r²SCAN with a full core hole run on amorphous Ga-Zn mixed oxide with a molar Ga-to-Zn ratio of 1:5, O atom (neighbours Ga at 1.91 Å (which has 3 O), Zn at 2.00 Å (4 O), Zn at 2.00 Å (4 O), Zn at 2.17 Å (4 O); 2.48 Å from the defect) at an O vacancy (charge 0; the missing O was bonded to 1 Ga and 3 Zn; nearest metals Ga at 1.4 Å, Zn at 1.7 Å, Zn at 2.0 Å, Zn at 2.3 Å and Zn at 3.4 Å) (remark: such values missed their lab check; a learned potential made the glass) finished: shift in the O K-edge absorption threshold with respect to the same atom without the defect = -0.29 eV, O K-edge NEXAFS centroid shift referenced to the same atom without the defect = -0.27 eV
r²SCAN with half a core hole run on amorphous InGaZnO4 with a low mass density of 4.75 g cm⁻³, O atom (neighbours Ga at 1.86 Å (which has 4 O), Ga at 1.87 Å (4 O), In at 2.17 Å (5 O); 2.55 Å from the defect) at an O vacancy (charge +2; the missing O was bonded to 3 In and 1 Ga; nearest metals In at 2.0 Å, In at 2.2 Å, Ga at 2.4 Å, In at 2.8 Å and Zn at 3.6 Å) (remark: such values missed their lab check; a learned potential made the glass; includes a lasting rearrangement of the glass) finished: shift in the O K-edge absorption threshold with respect to the same atom without the defect = -0.65 eV, O K-edge NEXAFS centroid shift referenced to the same atom without the defect = -0.76 eV
r²SCAN with half a core hole run on amorphous In-Zn mixed oxide with a molar In-to-Zn ratio of 2:1, O atom (of a hydroxyl; neighbours Zn at 2.05 Å (which has 4 O), In at 2.21 Å (6 O), Zn at 2.30 Å (5 O); H at 0.996 Å; 1.0 Å from the defect) at interstitial H (charge +1; as a hydroxyl; nearest metals Zn at 2.4 Å, In at 2.7 Å, In at 2.7 Å, Zn at 2.8 Å and In at 2.9 Å) (remark: such values missed their lab check; a learned potential made the glass; includes a lasting rearrangement of the glass) finished: shift in the O K-edge absorption threshold with respect to the same atom without the defect = 1.75 eV, O K-edge NEXAFS centroid shift referenced to the same atom without the defect = 1.19 eV
LAK with a full core hole on r²SCAN geometries run on amorphous In-Ga oxide (In:Ga = 1:5), O atom (neighbours Ga at 1.79 Å (which has 4 O), Ga at 1.82 Å (4 O); 3.7 Å from the defect) at an O vacancy (charge +2; the missing O was bonded to 4 Ga; nearest metals Ga at 2.2 Å, Ga at 2.2 Å, Ga at 2.5 Å, Ga at 2.7 Å and Ga at 3.5 Å) (remark: such values missed their lab check; a learned potential made the glass) finished: shift in the O K-edge absorption threshold with respect to the same atom without the defect = -1.23 eV, O K-edge NEXAFS centroid shift referenced to the same atom without the defect = -0.64 eV
r²SCAN with half a core hole run on amorphous phase of In-Ga-Zn-O with 3:1:1 cation stoichiometry, O atom (neighbours Zn at 2.07 Å (which has 4 O), In at 2.10 Å (5 O), In at 2.27 Å (4 O), In at 2.29 Å (6 O); 1.7 Å from the defect) at an O vacancy (charge +2; the missing O was bonded to 2 In and 2 Zn; nearest metals In at 2.0 Å, In at 2.2 Å, Zn at 2.6 Å, Zn at 2.9 Å and Zn at 3.1 Å) (remark: such values missed their lab check; a learned potential made the glass; includes a lasting rearrangement of the glass) finished: shift in the O K-edge absorption threshold with respect to the same atom without the defect = -0.62 eV, O K-edge NEXAFS centroid shift referenced to the same atom without the defect = -0.32 eV
LAK with a full core hole on r²SCAN geometries run on amorphous Ga-Zn mixed oxide with a molar Ga-to-Zn ratio of 1:2, hydroxyl's O at interstitial H (charge +1) (remark: such values missed their lab check; a learned potential made the glass; most sites include a lasting rearrangement of the glass) finished: shift of the O K-edge absorption threshold with respect to the same atom in the absence of the defect, maximum across 27 sites = 2.67 eV, 1σ spread in the O K-edge onset shift across 27 sites = 0.35 eV, O K-edge XAS onset shift vs. the same atom without the defect (mean of the 7 sites with 1 Ga and 1 Zn nearest neighbors) = 1.73 eV, O K-edge XAS onset shift vs. the same atom without the defect (mean of the 6 sites with 1 Ga and 2 Zn nearest neighbors) = 1.75 eV, site-matched ΔE0 of the O K edge onset relative to the pristine host, averaged over 3 sites bonded to 2 Zn = 1.72 eV, site-matched ΔE0 of the O K edge onset relative to the pristine host, averaged over 9 sites bonded to 3 Zn = 1.97 eV
r²SCAN with half a core hole run on amorphous phase of In-Ga-Zn-O with 3:2:1 cation stoichiometry, O atom (neighbours Ga at 1.81 Å (which has 4 O), Ga at 1.88 Å (5 O), In at 2.10 Å (6 O); 3.44 Å from the defect) at an O vacancy (charge 0; the missing O was bonded to 3 In and 1 Ga; nearest metals In at 1.9 Å, In at 2.1 Å, In at 2.4 Å, Ga at 2.4 Å and Ga at 3.7 Å) (remark: such values missed their lab check; a learned potential made the glass; it may ionize in a larger cell) finished: shift in the O K-edge absorption threshold with respect to the same atom without the defect = -0.10 eV, O K-edge NEXAFS centroid shift referenced to the same atom without the defect = 0.08 eV
r²SCAN with a full core hole run on amorphous Ga-Zn oxide (Ga:Zn = 2:1), O atom (neighbours Ga at 1.87 Å (which has 3 O), Ga at 1.88 Å (5 O), Ga at 1.98 Å (5 O); 3.06 Å from the defect) at an O vacancy (charge 0; the missing O was bonded to 3 Ga; nearest metals Ga at 1.4 Å, Ga at 1.6 Å, Ga at 2.0 Å, Zn at 3.4 Å and Ga at 3.5 Å) (remark: such values missed their lab check; a learned potential made the glass) finished: shift in the O K-edge absorption threshold with respect to the same atom without the defect = -1.02 eV, O K-edge NEXAFS centroid shift referenced to the same atom without the defect = 0.12 eV
LAK with a full core hole on r²SCAN geometries run on amorphous phase of In-Ga-Zn-O with 1:4:1 cation stoichiometry, O atom (neighbours Ga at 1.79 Å (which has 4 O), Ga at 1.88 Å (5 O), Ga at 2.21 Å (5 O); 3.57 Å from the defect) at an O vacancy (charge +2; the missing O was bonded to 1 In, 2 Ga and 1 Zn; nearest metals In at 2.4 Å, Ga at 2.5 Å, Zn at 2.7 Å, Ga at 2.8 Å and Zn at 3.2 Å) (remark: such values missed their lab check; a learned potential made the glass; includes a lasting rearrangement of the glass) finished: shift in the O K-edge absorption threshold with respect to the same atom without the defect = -0.36 eV, O K-edge NEXAFS centroid shift referenced to the same atom without the defect = -0.12 eV
r²SCAN with half a core hole run on amorphous phase of In-Ga-Zn-O with 2:1:1 cation stoichiometry, O atom (of a hydroxyl; neighbours Zn at 2.00 Å (which has 4 O), In at 2.26 Å (5 O), In at 2.40 Å (5 O); H at 0.983 Å; 0.98 Å from the defect) at interstitial H (charge +1; as a hydroxyl; nearest metals Zn at 2.6 Å, In at 2.7 Å, In at 3.0 Å, In at 3.0 Å and In at 3.0 Å) (remark: such values missed their lab check; a learned potential made the glass; includes a lasting rearrangement of the glass) finished: shift in the O K-edge absorption threshold with respect to the same atom without the defect = 1.96 eV, O K-edge NEXAFS centroid shift referenced to the same atom without the defect = 1.62 eV
r²SCAN with half a core hole run on amorphous Ga-Zn oxide (Ga:Zn = 1:1), O atom (neighbours Ga at 1.90 Å (which has 4 O), Zn at 1.99 Å (4 O), Zn at 2.15 Å (5 O), Zn at 2.21 Å (4 O); 2.55 Å from the defect) at an O vacancy (charge 0; the missing O was bonded to 2 Ga and 1 Zn; nearest metals Zn at 1.5 Å, Ga at 1.6 Å, Ga at 2.5 Å, Zn at 3.0 Å and Ga at 3.3 Å) (remark: such values missed their lab check; a learned potential made the glass) finished: shift in the O K-edge absorption threshold with respect to the same atom without the defect = -0.06 eV, O K-edge NEXAFS centroid shift referenced to the same atom without the defect = -0.53 eV
r²SCAN with a full core hole run on amorphous In-Ga mixed oxide with a molar In-to-Ga ratio of 1:2, O atom (of a hydroxyl; neighbours Ga at 1.86 Å (which has 5 O), In at 2.28 Å (5 O); H at 0.973 Å; 0.97 Å from the defect) at interstitial H (charge +1; as a hydroxyl; nearest metals Ga at 2.5 Å, In at 2.9 Å, In at 2.9 Å, Ga at 3.0 Å and Ga at 3.2 Å) (remark: such values missed their lab check; a learned potential made the glass; the structure isn't a minimum in HSE06) finished: shift in the O K-edge absorption threshold with respect to the same atom without the defect = 1.69 eV, O K-edge NEXAFS centroid shift referenced to the same atom without the defect = 1.03 eV
LAK with a full core hole on r²SCAN geometries run on amorphous phase of In-Ga-Zn-O with 2:3:1 cation stoichiometry, O atom (neighbours Ga at 1.90 Å (which has 5 O), In at 2.16 Å (5 O), In at 2.17 Å (6 O); 3.92 Å from the defect) at an O vacancy (charge 0; the missing O was bonded to 1 In and 2 Ga; nearest metals Ga at 1.4 Å, Ga at 1.7 Å, In at 2.3 Å, Ga at 3.5 Å and Zn at 3.6 Å) (remark: such values missed their lab check; a learned potential made the glass) finished: shift in the O K-edge absorption threshold with respect to the same atom without the defect = -0.42 eV, O K-edge NEXAFS centroid shift referenced to the same atom without the defect = -0.10 eV
LAK with a full core hole on r²SCAN geometries run on amorphous In-Ga-Zn oxide (In:Ga:Zn = 1:3:2), O atom (neighbours Ga at 1.85 Å (which has 4 O), Zn at 1.99 Å (4 O), In at 2.10 Å (5 O); 2.66 Å from the defect) at an O vacancy (charge 0; the missing O was bonded to 1 In, 1 Ga and 2 Zn; nearest metals Ga at 1.5 Å, Zn at 1.5 Å, Zn at 2.3 Å, In at 2.7 Å and Ga at 3.4 Å) (remark: such values missed their lab check; a learned potential made the glass) finished: shift in the O K-edge absorption threshold with respect to the same atom without the defect = 0.18 eV, O K-edge NEXAFS centroid shift referenced to the same atom without the defect = -0.09 eV
LAK with a full core hole on r²SCAN geometries run on amorphous Ga-Zn oxide (Ga:Zn = 5:1), O atom (of a hydroxyl; neighbours Ga at 2.06 Å (which has 6 O), Zn at 2.07 Å (4 O), Ga at 2.25 Å (5 O); H at 0.971 Å; 0.97 Å from the defect) at interstitial H (charge +1; as a hydroxyl; nearest metals Ga at 2.3 Å, Zn at 2.3 Å, Ga at 2.6 Å, Ga at 2.7 Å and Ga at 2.8 Å) (remark: such values missed their lab check; a learned potential made the glass; includes a lasting rearrangement of the glass) finished: shift in the O K-edge absorption threshold with respect to the same atom without the defect = 0.99 eV, O K-edge NEXAFS centroid shift referenced to the same atom without the defect = 0.73 eV
r²SCAN with half a core hole run on amorphous phase of In-Ga-Zn-O with 1:2:1 cation stoichiometry, O atom (neighbours Ga at 1.77 Å (which has 3 O), Zn at 1.98 Å (4 O), In at 2.10 Å (5 O); 3.03 Å from the defect) at an O vacancy (charge 0; the missing O was bonded to 1 In and 2 Ga; nearest metals Ga at 1.6 Å, In at 1.9 Å, Ga at 2.4 Å, Zn at 2.8 Å and In at 3.6 Å) (remark: such values missed their lab check; a learned potential made the glass) finished: shift in the O K-edge absorption threshold with respect to the same atom without the defect = 0.01 eV, O K-edge NEXAFS centroid shift referenced to the same atom without the defect = 0.00 eV